Relaxed structures from a DFT study of an O vacancy near the interface of orthorhombic Hf0.5Zr0.5O2(100) on amorphous Al2O3

They can include metastable forms and reference structures, such as a clean host or a free molecule. Learned potentials proposed many of the starting structures, and made any amorphous part.

A periodic cell (Al54Hf25O180Zr25, charge +1, net moment 1 μB), relaxed in HSE06:
284
Lattice="11.3069 0 0 0.0483 11.343 0 0 0 24.4208" pbc="T T T"
O 7.108 3.954 0.045
O 6.205 1.591 0.093
O 3.612 8.171 0.117
O 7.524 8.679 0.116
O 4.479 10.777 0.098
O 1.375 3.392 0.169
O 4.7 4.488 0.234
O 8.621 6.106 0.172
O 10.068 10.075 0.389
O 8.996 2.187 0.51
O 11.13 6.46 0.522
O 1.804 10.986 0.525
Zr 6.411 11.098 0.936
Zr 1.902 1.637 1.129
Zr 8.862 4.244 1.142
Zr 4.138 6.376 1.051
Zr 11.093 8.318 1.226
Hf 1.065 5.061 1.413
Hf 9.864 0.613 1.548
Hf 5.533 3.032 1.46
Hf 7.548 7.208 1.506
Hf 3.24 9.725 1.457
O 3.769 1.82 1.811
O 8.15 10.954 1.973
O 10.636 4.053 2.091
O 1.529 8.6 2.076
O 5.919 6.186 2.242
O 9.441 7.919 2.425
O 0.406 1.139 2.494
O 2.784 5.64 2.519
O 5.08 10.207 2.464
O 7.297 3.407 2.562
O 6.046 1.212 2.707
O 3.848 7.996 2.737
O 1.614 3.393 2.786
O 8.356 5.663 2.803
O 10.556 10.277 2.867
O 0.37 6.406 3.11
O 7.096 8.538 3.121
O 2.64 10.938 3.123
O 9.39 1.763 3.224
O 4.873 3.948 3.214
Zr 4.339 0.623 3.714
Zr 8.793 9.649 3.702
Zr 11.134 2.885 3.775
Zr 2.099 7.421 3.779
Zr 6.584 5.117 3.853
Hf 7.549 1.829 4.073
Hf 3.062 4.071 4.101
Hf 9.873 6.361 4.076
Hf 5.318 8.633 4.083
Hf 0.792 10.893 4.093
O 3.186 2.013 4.639
O 7.718 11.098 4.643
O 10.004 4.332 4.681
O 5.445 6.599 4.713
O 0.95 8.86 4.663
O 0.146 1.276 5.134
O 2.41 5.811 5.12
O 9.21 8.093 5.098
O 4.687 10.374 5.111
O 6.934 3.524 5.185
O 5.805 1.281 5.379
O 1.31 3.537 5.408
O 8.086 5.828 5.399
O 3.548 8.105 5.376
O 10.365 10.363 5.437
O 8.833 2.015 5.837
O 4.341 4.279 5.844
O 11.12 6.568 5.821
O 6.614 8.838 5.848
O 2.083 11.091 5.835
Zr 1.95 1.782 6.401
Zr 8.738 4.066 6.41
Zr 4.211 6.332 6.384
Zr 10.99 8.624 6.394
Zr 6.506 10.883 6.384
Hf 9.976 0.603 6.723
Hf 5.483 2.849 6.744
Hf 0.946 5.126 6.715
Hf 7.755 7.4 6.731
Hf 3.232 9.688 6.708
O 3.78 1.686 7.32
O 10.57 3.964 7.312
O 6.058 6.289 7.282
O 1.511 8.583 7.303
O 8.301 10.807 7.337
O 0.457 1.102 7.74
O 2.708 5.651 7.708
O 7.25 3.39 7.763
O 9.503 7.952 7.788
O 5.028 10.168 7.775
O 8.433 5.657 7.999
O 3.85 7.929 7.967
O 10.651 10.198 8.028
O 6.132 1.117 8.058
O 1.608 3.375 8.054
O 9.405 1.743 8.498
O 4.898 3.969 8.484
O 0.357 6.276 8.459
O 2.705 10.778 8.51
O 7.159 8.491 8.607
Zr 11.109 2.848 9.049
Zr 6.615 5.13 9.013
Zr 2.069 7.363 9
Zr 4.389 0.545 9.059
Zr 8.863 9.713 9.095
Hf 5.277 8.51 9.284
Hf 0.829 10.808 9.287
Hf 7.604 1.818 9.42
Hf 3.096 4 9.355
Hf 9.862 6.381 9.364
O 5.328 6.494 9.8
O 3.224 1.968 9.943
O 0.926 8.809 9.923
O 10.071 4.355 9.995
O 7.712 11.124 10.021
O 2.458 5.726 10.246
O 0.221 1.176 10.314
O 7.035 3.561 10.341
O 9.264 8.119 10.462
O 4.919 10.197 10.504
O 8.059 5.869 10.56
O 3.495 8.06 10.621
O 10.327 10.428 10.636
O 5.725 1.324 10.744
O 1.321 3.475 10.716
O 8.897 2.008 11.162
O 4.397 4.264 11.241
O 11.12 6.617 11.175
O 2.218 10.931 11.175
Zr 1.9 1.557 11.527
Zr 8.635 4.129 11.644
Zr 4.107 6.298 11.613
Zr 11.085 8.763 11.664
Zr 6.562 10.906 11.767
Hf 0.813 5.059 11.883
Hf 7.963 7.387 12.008
Hf 3.435 9.522 12.11
Hf 10.043 0.625 12.184
Hf 5.324 2.749 12.235
O 5.941 7.135 12.167
O 10.453 4.141 12.648
O 2.363 5.952 12.712
O 8.477 10.7 12.737
O 3.418 1.996 12.772
O 1.538 8.553 12.782
O 0.406 1.666 12.928
O 7.108 3.393 12.963
O 8.314 5.724 13.099
O 5.27 9.781 13.148
O 11.17 10.376 13.101
O 6.119 0.929 13.25
O 9.723 8.098 13.155
O 3.845 7.702 13.393
Al 5.656 7.894 13.839
O 7.437 8.265 13.849
O 9.436 2.001 13.899
Al 10.976 3.006 13.944
O 1.37 3.905 13.895
O 2.925 10.433 13.898
Al 2.128 7.171 14.045
O 4.421 3.82 14.127
Al 8.701 9.528 14.11
Al 2.891 2.934 14.19
Al 1.241 9.933 14.199
Al 7.927 2.753 14.372
O 0.335 6.398 14.476
O 5.926 6.12 14.665
Al 7.686 5.789 14.763
Al 10.22 7.39 14.774
Al 6.417 0.353 14.884
Al 4.215 9.963 15.06
Al 4.488 5.215 15.17
O 2.771 5.838 15.33
O 1.621 8.445 15.284
O 7.79 10.565 15.286
O 8.094 4.178 15.412
Al 0.979 4.984 15.404
O 10.063 9.091 15.411
O 7.02 1.837 15.514
O 5.285 8.547 15.474
O 2.334 2.147 15.556
O 10.811 3.897 15.58
O 0.81 10.998 15.637
O 8.946 6.629 15.734
O 5.07 11.339 15.826
Al 1.672 0.938 16.518
O 3.245 9.949 16.56
Al 11.041 10.005 16.599
Al 9.376 4.017 16.653
O 4.471 4.933 16.923
Al 6.136 8.17 16.989
Al 2.217 8.645 16.962
Al 8.227 10.323 16.984
Al 7.344 2.01 17.212
O 1.185 5.246 17.218
O 9.092 2.355 17.273
O 7.871 8.645 17.334
O 6.667 6.47 17.37
O 9.829 10.932 17.449
Al 2.941 5.67 17.482
Al 4.345 11.021 17.518
Al 8.568 6.898 17.683
O 7.316 0.316 17.773
O 0.481 1.4 17.758
O 3.101 7.389 17.772
O 0.722 9.177 17.811
O 2.802 0.667 17.86
O 6.446 3.24 17.905
Al 5.955 4.88 17.899
O 5.359 9.431 17.925
O 8.983 5.095 17.987
Al 10.123 1.231 18.201
O 10.341 7.156 18.263
Al 0.229 5.858 18.598
O 5.064 0.301 19.02
Al 1.646 1.091 19.186
O 3.113 5.345 19.296
Al 0.049 8.343 19.313
Al 6.895 0.112 19.487
O 1.224 7.006 19.488
Al 5 9.228 19.611
O 5.866 4.962 19.663
O 7.978 6.82 19.714
O 10.178 2.105 19.777
O 1.664 2.844 19.759
O 10.849 4.731 19.765
Al 3.062 7.249 19.766
O 3.222 9.207 19.839
O 4.993 7.488 19.866
Al 9.039 5.142 19.954
O 0.528 11.189 19.986
O 8.747 0.167 20.065
O 9.834 8.907 20.142
Al 3.041 3.884 20.249
O 4.441 2.844 20.326
O 8.117 3.703 20.316
O 6.793 1.643 20.371
Al 0.067 3.197 20.415
Al 6.308 6.473 20.353
O 6.407 10.02 20.367
O 2.763 0.546 20.516
Al 4.442 1.089 20.457
Al 6.266 3.394 20.458
Al 8.584 1.974 20.65
Al 10.242 10.598 20.669
Al 2.056 10.242 20.753
O 0.826 8.941 20.978
Al 8.905 7.704 21.145
O 9.318 5.999 21.561
O 3.037 7.17 21.809
O 2.495 4.295 21.939
O 4.997 0.304 21.977
O 7.74 8.713 22.045
O 0.193 2.758 22.125
O 6.419 6.265 22.087
Al 6.311 10.297 22.117
O 6.209 3.539 22.276
O 8.716 2.071 22.421
Al 0.265 8.119 22.415
O 2.781 10.094 22.424
O 10.289 10.559 22.421
O 0.462 6.361 22.451
Al 2.12 5.904 22.648
O 5.294 8.893 22.569
Al 3.591 8.55 22.807
Al 1.772 2.978 22.917
O 9.861 7.984 22.908
Al 3.631 0.14 23.112
Al 6.59 7.783 23.122
Al 10.054 6.004 23.294
O 2.715 1.599 23.397
Al 7.252 2.505 23.37
Al 10.171 2.471 23.432
Al 6.051 4.989 23.411
Al 8.839 9.578 23.411
O 7.416 10.863 23.404
O 10.033 4.229 23.787
O 0.803 8.938 23.843
Al 0.234 10.676 23.825
O 11.134 1.09 24.236
O 5.918 6.683 24.343
O 2.419 5.823 24.376

A periodic cell (Al54Hf25O180Zr25), relaxed in HSE06:
284
Lattice="11.3069 0 0 0.0483 11.343 0 0 0 24.4208" pbc="T T T"
O 6.202 1.595 0.096
O 7.109 3.96 0.052
O 3.613 8.171 0.121
O 7.536 8.667 0.107
O 4.479 10.776 0.098
O 1.377 3.391 0.167
O 4.699 4.489 0.234
O 8.626 6.1 0.172
O 10.073 10.069 0.393
O 8.981 2.183 0.498
O 11.133 6.456 0.519
O 1.805 10.987 0.522
Zr 6.407 11.109 0.948
Zr 1.905 1.638 1.133
Zr 4.141 6.379 1.058
Zr 8.866 4.243 1.15
Zr 11.098 8.31 1.231
Hf 1.072 5.061 1.419
Hf 5.535 3.038 1.466
Hf 7.553 7.207 1.508
Hf 3.243 9.729 1.464
Hf 9.865 0.612 1.553
O 3.772 1.824 1.805
O 8.15 10.955 1.965
O 10.643 4.049 2.084
O 1.532 8.606 2.077
O 5.925 6.18 2.238
O 9.446 7.921 2.422
O 0.41 1.14 2.491
O 2.791 5.642 2.522
O 5.082 10.214 2.466
O 7.301 3.41 2.563
O 6.048 1.217 2.708
O 3.851 8.001 2.74
O 1.62 3.398 2.788
O 8.364 5.665 2.799
O 10.55 10.288 2.876
O 0.377 6.412 3.1
O 7.097 8.544 3.108
O 2.643 10.945 3.122
O 9.392 1.771 3.215
O 4.877 3.95 3.216
Zr 4.342 0.629 3.727
Zr 8.794 9.65 3.71
Zr 11.144 2.882 3.782
Zr 2.105 7.429 3.791
Zr 6.589 5.122 3.861
Hf 7.556 1.835 4.08
Hf 3.069 4.078 4.113
Hf 9.884 6.361 4.08
Hf 5.325 8.642 4.092
Hf 0.797 10.891 4.106
O 3.188 2.018 4.635
O 7.728 11.109 4.636
O 10.015 4.331 4.674
O 5.452 6.609 4.707
O 0.952 8.86 4.661
O 0.152 1.277 5.13
O 2.415 5.821 5.123
O 9.217 8.094 5.091
O 4.691 10.383 5.116
O 6.94 3.529 5.185
O 5.809 1.29 5.376
O 1.318 3.541 5.411
O 8.099 5.822 5.383
O 3.559 8.115 5.385
O 10.375 10.362 5.449
O 8.841 2.016 5.834
O 4.347 4.291 5.84
O 11.131 6.57 5.814
O 6.628 8.851 5.818
O 2.094 11.09 5.836
Zr 1.949 1.78 6.41
Zr 8.748 4.069 6.415
Zr 4.224 6.351 6.403
Zr 10.996 8.63 6.419
Zr 6.511 10.894 6.393
Hf 9.966 0.592 6.747
Hf 5.488 2.862 6.748
Hf 0.961 5.136 6.724
Hf 7.767 7.405 6.712
Hf 3.251 9.693 6.74
O 3.781 1.706 7.313
O 10.58 3.985 7.313
O 6.074 6.263 7.255
O 1.527 8.593 7.307
O 8.296 10.811 7.338
O 0.452 1.108 7.738
O 2.729 5.659 7.709
O 7.258 3.405 7.761
O 9.513 7.941 7.767
O 5.048 10.191 7.792
O 6.139 1.144 8.045
O 8.448 5.659 7.984
O 3.883 7.947 7.996
O 10.638 10.195 8.047
O 1.611 3.384 8.057
O 0.385 6.292 8.45
O 9.406 1.773 8.489
O 4.904 3.976 8.487
O 7.158 8.472 8.505
O 2.699 10.8 8.508
Zr 6.627 5.155 9.009
Zr 2.111 7.376 9.012
Zr 4.399 0.564 9.059
Zr 11.112 2.855 9.054
Zr 8.788 9.682 9.146
Hf 9.888 6.378 9.349
Hf 0.817 10.803 9.29
Hf 7.606 1.862 9.422
Hf 3.107 3.998 9.367
Hf 5.356 8.546 9.37
O 5.355 6.513 9.812
O 3.212 1.966 9.944
O 0.949 8.813 9.927
O 10.079 4.367 9.999
O 7.713 11.188 9.995
O 2.467 5.728 10.245
O 0.211 1.179 10.31
O 7.038 3.598 10.344
O 9.322 8.092 10.43
O 8.064 5.901 10.537
O 4.854 10.262 10.511
O 5.73 1.353 10.712
O 1.317 3.476 10.717
O 3.516 8.058 10.654
O 10.317 10.425 10.653
O 8.904 2.034 11.162
O 4.382 4.246 11.238
O 11.151 6.616 11.17
O 2.182 10.927 11.193
Zr 1.893 1.551 11.528
Zr 4.106 6.282 11.631
Zr 8.625 4.178 11.651
Zr 11.087 8.762 11.659
Zr 6.581 10.863 11.706
Hf 0.81 5.056 11.886
Hf 7.901 7.468 11.935
Hf 3.427 9.528 12.121
Hf 10.034 0.63 12.173
Hf 5.328 2.721 12.229
O 5.913 7.028 12.234
O 10.45 4.15 12.658
O 2.358 5.94 12.728
O 8.475 10.721 12.734
O 3.41 1.995 12.772
O 1.529 8.549 12.793
O 0.4 1.67 12.926
O 7.104 3.388 12.957
O 8.3 5.744 13.071
O 9.704 8.108 13.13
O 11.159 10.376 13.109
O 6.094 0.911 13.222
O 5.243 9.767 13.18
O 3.827 7.701 13.425
O 7.421 8.276 13.822
O 9.438 1.997 13.908
Al 10.969 3.005 13.943
O 1.366 3.897 13.915
Al 5.645 7.877 13.853
O 2.906 10.441 13.906
Al 2.118 7.173 14.049
O 4.411 3.822 14.137
Al 8.694 9.53 14.086
Al 2.889 2.928 14.193
Al 1.229 9.93 14.197
Al 7.925 2.745 14.359
O 0.321 6.397 14.475
Al 7.682 5.779 14.725
O 5.927 6.114 14.713
Al 10.193 7.382 14.742
Al 6.409 0.34 14.848
Al 4.226 9.955 15.033
Al 4.482 5.211 15.181
O 1.601 8.442 15.291
O 7.787 10.56 15.275
O 8.088 4.172 15.397
Al 0.968 4.985 15.405
O 2.761 5.836 15.353
O 10.049 9.078 15.404
O 7.014 1.822 15.495
O 5.29 8.538 15.487
O 2.35 2.125 15.559
O 10.803 3.897 15.584
O 0.8 10.989 15.643
O 8.929 6.622 15.723
O 5.077 11.328 15.821
Al 1.675 0.92 16.513
O 3.252 9.938 16.545
Al 9.362 4.017 16.641
Al 11.032 9.983 16.591
O 4.463 4.928 16.936
Al 6.136 8.164 16.994
Al 2.215 8.646 16.957
Al 8.225 10.318 16.968
Al 7.336 2 17.192
O 1.173 5.24 17.223
O 9.086 2.352 17.258
O 7.871 8.643 17.334
O 6.661 6.472 17.403
O 9.829 10.925 17.444
Al 2.929 5.669 17.474
Al 4.349 11.008 17.506
Al 8.563 6.891 17.669
O 7.322 0.311 17.771
O 0.485 1.399 17.753
O 3.088 7.387 17.78
O 0.718 9.172 17.814
O 2.797 0.643 17.861
O 6.45 3.237 17.886
Al 5.951 4.875 17.901
O 5.357 9.423 17.934
O 8.978 5.091 17.984
Al 10.124 1.232 18.175
O 10.333 7.151 18.263
Al 0.218 5.851 18.599
O 5.065 0.306 19.009
Al 1.646 1.08 19.182
O 3.104 5.34 19.297
Al 0.045 8.338 19.312
Al 6.89 0.106 19.482
O 1.212 6.997 19.495
Al 4.994 9.216 19.616
O 5.864 4.949 19.667
O 7.977 6.812 19.724
O 10.17 2.09 19.763
O 1.661 2.835 19.759
O 10.841 4.719 19.764
Al 3.053 7.241 19.765
O 3.218 9.199 19.843
O 4.987 7.477 19.872
Al 9.033 5.138 19.954
O 0.528 11.185 19.991
O 8.733 0.153 20.085
O 9.834 8.902 20.144
Al 3.035 3.88 20.248
O 4.437 2.84 20.334
O 8.116 3.696 20.316
O 6.786 1.639 20.367
Al 0.059 3.183 20.407
Al 6.306 6.464 20.352
O 6.395 10.019 20.369
O 2.765 0.539 20.513
Al 4.444 1.084 20.452
Al 6.265 3.388 20.472
Al 8.578 1.962 20.646
Al 10.237 10.594 20.671
Al 2.054 10.237 20.754
O 0.825 8.937 20.979
Al 8.905 7.698 21.148
O 9.32 5.992 21.564
O 3.035 7.167 21.814
O 2.491 4.291 21.94
O 4.995 0.302 21.977
O 7.74 8.711 22.041
O 0.19 2.75 22.119
O 6.418 6.259 22.087
Al 6.311 10.296 22.119
O 6.218 3.533 22.286
O 8.718 2.066 22.415
Al 0.265 8.114 22.416
O 2.782 10.091 22.424
O 10.29 10.556 22.424
O 0.463 6.356 22.452
O 5.294 8.89 22.57
Al 2.121 5.9 22.653
Al 3.591 8.547 22.812
Al 1.767 2.973 22.915
O 9.86 7.98 22.903
Al 3.631 0.138 23.112
Al 6.593 7.78 23.121
Al 10.055 5.998 23.296
O 2.712 1.596 23.391
Al 7.27 2.504 23.389
Al 10.169 2.465 23.43
Al 6.051 4.987 23.416
Al 8.839 9.574 23.414
O 7.415 10.859 23.408
O 10.033 4.222 23.785
O 0.804 8.934 23.843
Al 0.235 10.672 23.83
O 11.13 1.089 24.237
O 5.918 6.683 24.342
O 2.422 5.824 24.38

A periodic cell (Al54Hf25O180Zr25, charge -1, net moment 1 μB), relaxed in HSE06:
284
Lattice="11.3069 0 0 0.0483 11.343 0 0 0 24.4208" pbc="T T T"
O 6.204 1.597 0.1
O 7.111 3.965 0.059
O 3.616 8.173 0.121
O 7.544 8.66 0.103
O 4.483 10.774 0.097
O 1.38 3.395 0.162
O 4.7 4.489 0.233
O 8.628 6.102 0.17
O 10.072 10.07 0.385
O 8.972 2.182 0.487
O 11.134 6.462 0.518
O 1.81 10.991 0.517
Zr 6.405 11.117 0.965
Zr 1.907 1.645 1.135
Zr 4.145 6.383 1.066
Zr 8.867 4.247 1.156
Zr 11.1 8.318 1.241
Hf 1.073 5.065 1.424
Hf 5.535 3.041 1.472
Hf 7.56 7.21 1.516
Hf 3.248 9.73 1.469
Hf 9.864 0.613 1.553
O 3.773 1.826 1.795
O 8.153 10.955 1.965
O 10.648 4.041 2.075
O 1.54 8.604 2.075
O 5.935 6.17 2.23
O 9.449 7.921 2.422
O 0.412 1.138 2.486
O 2.795 5.642 2.523
O 5.086 10.215 2.466
O 7.305 3.406 2.566
O 6.044 1.216 2.711
O 3.859 8.002 2.736
O 1.623 3.396 2.781
O 8.371 5.663 2.792
O 10.562 10.28 2.853
O 0.383 6.408 3.095
O 7.103 8.54 3.114
O 2.644 10.942 3.121
O 9.391 1.762 3.211
O 4.876 3.948 3.216
Zr 4.344 0.624 3.743
Zr 8.81 9.652 3.725
Zr 11.15 2.875 3.786
Zr 2.11 7.434 3.8
Zr 6.596 5.114 3.865
Hf 7.557 1.824 4.095
Hf 3.068 4.075 4.119
Hf 9.895 6.348 4.088
Hf 5.333 8.639 4.105
Hf 0.797 10.889 4.106
O 3.179 2.01 4.625
O 7.706 11.094 4.637
O 10.019 4.314 4.663
O 5.454 6.606 4.694
O 0.944 8.863 4.656
O 0.15 1.27 5.126
O 2.417 5.822 5.123
O 9.215 8.081 5.086
O 4.688 10.381 5.12
O 6.932 3.519 5.184
O 5.802 1.288 5.385
O 1.318 3.54 5.406
O 8.114 5.789 5.363
O 3.56 8.115 5.37
O 10.328 10.363 5.402
O 8.829 1.993 5.831
O 4.326 4.272 5.84
O 11.129 6.561 5.809
O 6.617 8.837 5.841
O 2.082 11.085 5.837
Zr 1.94 1.78 6.416
Zr 8.751 4.046 6.426
Zr 4.224 6.348 6.406
Zr 10.974 8.649 6.433
Zr 6.5 10.892 6.416
Hf 0.962 5.142 6.73
Hf 7.772 7.359 6.695
Hf 3.237 9.681 6.747
Hf 9.962 0.565 6.771
Hf 5.486 2.867 6.76
O 6.074 6.146 7.193
O 3.779 1.692 7.308
O 10.592 3.983 7.295
O 1.537 8.554 7.284
O 8.269 10.794 7.372
O 0.441 1.136 7.73
O 2.739 5.653 7.714
O 7.253 3.402 7.759
O 9.508 7.929 7.761
O 5.027 10.183 7.798
O 8.469 5.63 7.971
O 3.904 7.941 7.978
O 10.698 10.198 7.951
O 6.144 1.137 8.064
O 1.617 3.389 8.057
O 0.391 6.292 8.448
O 9.403 1.807 8.469
O 4.901 3.955 8.501
O 7.127 8.188 8.493
O 2.682 10.792 8.513
Zr 6.621 5.187 9.002
Zr 2.127 7.386 9
Zr 4.385 0.569 9.058
Zr 11.108 2.872 9.055
Zr 8.503 9.615 9.207
Hf 9.885 6.418 9.337
Hf 0.773 10.792 9.275
Hf 7.617 1.901 9.432
Hf 3.103 4.01 9.371
Hf 5.377 8.597 9.396
O 5.331 6.502 9.816
O 3.205 1.971 9.94
O 0.953 8.807 9.916
O 10.101 4.407 9.992
O 7.824 0.003 10.162
O 2.459 5.744 10.249
O 0.211 1.196 10.287
O 7.032 3.627 10.347
O 8.069 5.918 10.534
O 9.303 8.109 10.461
O 4.798 10.309 10.584
O 5.725 1.375 10.704
O 1.319 3.488 10.714
O 3.52 8.081 10.65
O 10.363 10.436 10.662
O 8.973 2.144 11.164
O 4.369 4.263 11.247
O 11.147 6.641 11.164
O 2.152 10.928 11.219
Zr 1.88 1.552 11.519
Zr 8.644 4.199 11.639
Zr 4.108 6.306 11.621
Zr 11.086 8.783 11.649
Zr 6.567 10.905 11.67
Hf 0.812 5.08 11.863
Hf 7.919 7.467 11.951
Hf 10.016 0.625 12.126
Hf 3.419 9.549 12.126
Hf 5.324 2.746 12.222
O 5.915 7.083 12.219
O 10.463 4.194 12.665
O 2.353 5.954 12.73
O 8.467 10.737 12.748
O 3.406 2.006 12.762
O 1.523 8.565 12.803
O 0.378 1.68 12.904
O 7.096 3.418 12.953
O 8.308 5.763 13.081
O 9.713 8.121 13.144
O 11.136 10.39 13.133
O 6.098 0.935 13.212
O 5.245 9.782 13.223
O 3.827 7.712 13.429
O 7.429 8.289 13.833
O 9.427 2.027 13.91
Al 10.959 3.017 13.925
O 1.368 3.894 13.928
Al 5.648 7.905 13.851
O 2.902 10.457 13.916
Al 2.115 7.189 14.046
O 4.411 3.829 14.138
Al 8.708 9.548 14.084
Al 2.89 2.929 14.188
Al 1.222 9.943 14.193
Al 7.912 2.763 14.35
O 0.324 6.411 14.491
Al 7.68 5.795 14.727
O 5.926 6.125 14.7
Al 10.195 7.392 14.749
Al 6.416 0.34 14.83
Al 4.238 9.962 15.023
Al 4.484 5.222 15.173
O 1.6 8.454 15.297
O 7.795 10.569 15.281
O 8.071 4.186 15.403
Al 0.966 4.989 15.399
O 2.765 5.846 15.361
O 10.047 9.082 15.427
O 7.013 1.825 15.488
O 5.291 8.536 15.499
O 2.38 2.119 15.562
O 10.798 3.91 15.582
O 8.931 6.627 15.732
O 0.804 10.996 15.653
O 5.093 11.331 15.822
Al 1.689 0.922 16.511
O 3.265 9.943 16.544
Al 9.357 4.029 16.631
Al 11.042 9.986 16.597
O 4.473 4.937 16.931
Al 6.143 8.17 16.997
Al 2.223 8.655 16.954
Al 8.237 10.323 16.968
Al 7.338 2.001 17.182
O 1.178 5.238 17.223
O 9.088 2.361 17.25
O 7.877 8.649 17.345
O 6.667 6.477 17.404
Al 2.934 5.676 17.459
O 9.84 10.934 17.452
Al 4.362 11.012 17.502
Al 8.569 6.895 17.667
O 7.336 0.316 17.776
O 0.499 1.412 17.751
O 3.088 7.392 17.783
O 0.728 9.176 17.822
O 2.804 0.641 17.864
O 6.453 3.237 17.883
Al 5.958 4.875 17.897
O 5.364 9.428 17.941
O 8.979 5.094 17.985
Al 10.135 1.248 18.157
O 10.34 7.151 18.266
Al 0.225 5.85 18.597
O 5.073 0.318 19.005
Al 1.653 1.08 19.181
O 3.11 5.34 19.29
Al 0.052 8.337 19.315
Al 6.894 0.108 19.484
O 1.216 6.993 19.5
Al 4.997 9.214 19.62
O 5.872 4.949 19.666
O 7.982 6.814 19.725
O 10.171 2.084 19.756
O 1.665 2.834 19.76
O 10.845 4.715 19.76
Al 3.056 7.239 19.761
O 3.222 9.197 19.846
O 4.992 7.476 19.872
Al 9.038 5.139 19.952
O 0.535 11.187 19.992
O 8.726 0.149 20.104
O 9.84 8.903 20.143
Al 3.038 3.884 20.247
O 4.44 2.845 20.34
O 8.123 3.696 20.316
O 6.786 1.643 20.369
Al 0.06 3.179 20.403
Al 6.312 6.464 20.352
O 6.391 10.024 20.373
O 2.772 0.538 20.511
Al 4.452 1.087 20.453
Al 6.271 3.391 20.48
Al 8.579 1.96 20.646
Al 10.24 10.598 20.67
Al 2.059 10.238 20.755
O 0.832 8.936 20.98
Al 8.912 7.699 21.15
O 9.328 5.992 21.561
O 3.041 7.167 21.815
O 2.492 4.295 21.937
O 4.996 0.304 21.98
O 7.742 8.712 22.037
O 0.192 2.75 22.115
O 6.424 6.258 22.087
Al 6.313 10.3 22.125
O 6.229 3.533 22.292
O 8.724 2.068 22.412
Al 0.269 8.117 22.419
O 2.787 10.091 22.423
O 10.301 10.558 22.421
O 0.468 6.359 22.452
O 5.298 8.889 22.569
Al 2.125 5.903 22.657
Al 3.596 8.548 22.815
Al 1.769 2.976 22.913
O 9.863 7.983 22.896
Al 3.632 0.139 23.117
Al 6.598 7.78 23.122
Al 10.059 6 23.301
O 2.714 1.599 23.384
Al 7.286 2.504 23.406
Al 10.172 2.469 23.43
Al 6.053 4.988 23.422
Al 8.84 9.576 23.416
O 7.419 10.859 23.411
O 10.035 4.224 23.783
O 0.806 8.937 23.844
Al 0.238 10.675 23.831
O 11.13 1.093 24.236
O 5.915 6.685 24.338
O 2.425 5.827 24.381
